compound & symmetry & system & theory & remark & result & observed \\
\hline
Heusler YCu2In & Fm-3m & - & GGA-PBE & - & enthalpy of formation -0.34 eV/atom & - \\
SmPb2Sn & P4/mmm & - & GGA-PBEsol & - & Hubbard-I f-to-conduction-band excitation energy 6.1 eV & - \\
YIr2In7 & I4/mmm & - & r²SCAN & - & calculated bandgap energy 0.00 eV & - \\
In2Po2Te & Cc & - & HSE & - & calculated bandgap energy 0.66 eV & - \\
Cs2Pb4O7 & P-3 & - & r²SCAN & - & crystallographic density Dx 7.28 g/cc; E_hull (compound itself excluded from the hull) 106 meV per atom; crystal binding energy relative to isolated atoms 3.62 eV/atom & - \\
FeReO5 & C2/c & - & r2SCAN+U & - & enthalpy of formation -1.67 eV/atom & - \\
EuSO4 & I41/a & transition: Curie & r2SCAN fit to orders & - & paramagnetic Curie temperature θp by total-energy mapping of magnetic orders 15 K; magnon band width W_mag (fit to spin configurations) 2 meV; Dsw (energy-mapping method) 4 meV Å² & EuSO4 (Pnma): Curie-Weiss temperature = -4 K \\
Er2CoPa4O14 & C2/m & - & r2SCAN+U & 4f moments left out & net magnetic moment μ 0.00 Bohr magnetons per atom & - \\
spinel MgMn2O4 & I41/amd & gap: HSE06, wavelength: 589, thickness: 500 & an independent-particle absorption spectrum (r2SCAN+U, shifted to HSE06's gap) & - & Abbe number Vd 19.9 & - \\
Bi2PdO4 & P4mm & - & r2SCAN+rVV10 & - & crystallographic density Dx 8.90 g/cc; E_hull (compound itself excluded from the hull) 179 meV per atom; crystal binding energy relative to isolated atoms 3.93 eV/atom & Bi2PdO4 (CuBi2O4 type, P4/ncc): density = 8.7 g/cm³ \\
ScCoH6 & C2/m & - & r²SCAN & - & crystallographic density Dx 3.50 g/cc; E_hull (compound itself excluded from the hull) 62 meV per atom; crystal binding energy relative to isolated atoms 3.11 eV/atom & - \\
GeH4 & Imm2 & - & r2SCAN+D4 & - & atomic volume 11.6 Å³/atom & - \\
VSbO4 & P1 & - & r2SCAN+rVV10 & - & crystallographic density Dx 5.68 g/cc; E_hull (compound itself excluded from the hull) 67 meV per atom; crystal binding energy relative to isolated atoms 5.26 eV/atom & VSbO4 (P42/mnm): density = 5980 kg/m³ \\
ordered UGe1.5Si1.5 & Pmmm & - & r²SCAN & - & largest atom-resolved magnetic moment 1.39 μB; μ0M 0.00 T; spin polarization ratio at the Fermi energy (absolute value) 0.0 %; min(E_non-FM) − EFM -71 meV per magnetic atom & - \\
NaCaAlF6 & P-6c2 & - & r²SCAN & - & net magnetic moment μ 0.00 Bohr magnetons per atom & - \\
Co3VSe4 & R3m & - & r2SCAN+rVV10 & - & largest atom-resolved magnetic moment 1.77 μB; μ0M 0.00 T; min(E_non-FM) − EFM -25 meV per magnetic atom & - \\
CsPdMoF6 & Imma & - & r²SCAN & - & crystallographic density Dx 4.64 g/cc; crystal binding energy relative to isolated atoms 4.09 eV/atom & - \\
NaLaHgF6 & P3 & - & r2SCAN+rVV10 & - & net magnetic moment μ 0.00 Bohr magnetons per atom & - \\
Au2InBi & P-6m2 & - & r²SCAN & - & bulk modulus B 83 GPa & - \\
ordered LuSn1.5Ge0.5 & P21/m & - & r²SCAN & - & enthalpy of formation -0.53 eV/atom & - \\
NaGdS2 & R-3m & - & GGA-PBE & - & shear elastic modulus 28 GPa; E-modulus 68 GPa & - \\
Mn2FeTe3 & Pmmn & - & r2SCAN+rVV10 & - & enthalpy of formation -0.36 eV/atom & - \\
CoWO2F4 & C2 & - & GGA-PBE & - & enthalpy of formation -2.19 eV/atom & - \\
RhCuGe & Pnma & - & r²SCAN & - & enthalpy of formation -0.26 eV/atom & - \\